BEEF-vdW predicts that Ag2CuSnS4 in Fmm2, No. 42 has a density of states N(E) averaged over approximately EF ± 0.4 eV of 0.587 states/eV per atom. WC gives hcp Ag in P63/mmc, No. 194 a density of states N(E) averaged over approximately EF ± 0.4 eV of 0.281 states/eV per atom. SG4 gives W2CoIrNi2Si6 in Fmm2, No. 42 a density of states N(E) averaged over approximately EF ± 0.4 eV of 0.607 states/eV per atom and an enthalpy of mixing ΔH_mix from the Pmm2 end members WCoNiSi3 and WIrNiSi3 of 1.439 meV per atom. r2SCAN+SOC gives Nb4Rh4Sn3Sb in P-43m, No. 215 (under biaxial strain of -1% in the (111) plane) a density of states N(E) averaged over approximately EF ± 0.4 eV of 0.842 states/eV per atom, a ΔE vs. the undeformed cell of 3.207 meV per atom and an avg. in-plane stress (+ = tension) of -2.684 GPa.